Task: estimate the HSE result for Sn_Zn defect near the interface between amorphous Al2O3 and the amorphous InGaZn4O7 beneath it (6.8 Å into the a-InGaZn4O7 from interface 1) (remark: one site in one model; shallow levels aren't counted).
Answer: thermodynamically stable charge state for all Fermi levels in the gap of amorphous InGaZn4O7 2 e

Task: estimate the r²SCAN result for an O vacancy with added F near the interface of amorphous HfO2 on amorphous InGaZn4O7 (6.7 Å into the amorphous InGaZn4O7 from interface 1) (remark: one site in one model; shallow levels aren't counted).
Answer: thermodynamically stable charge state for all Fermi levels in the gap of amorphous InGaZn4O7 1 e